Ca2HfSc3Ir4 [C222] by MACE-MPA-0 (machine-learned potential) -> bulk modulus B0 87 GPa
CdHgZn₄S₆ [P3m1] by DFT-PBEsol -> bulk modulus B0 70 GPa
Ba₄BiTe₂Br [I4/mmm] by DFT-PBEsol -> bulk modulus B0 28 GPa
CaCrBr₆ [R3̄] by DFT-PBEsol -> bulk modulus B0 26 GPa